DFT results

With HSE06@PBE, we obtain for the ordered In$_{0.8}$Ga$_{0.2}$P (1 0 0) surface (Imm2) (6.1 Å slab) a calculated band gap E$_g$ of 1.14 eV. In the lab, bulk In0.8Ga0.2P (alloy, F-43m) shows a band gap of 1.54 eV (single crystal, 300 K, direct, absorption).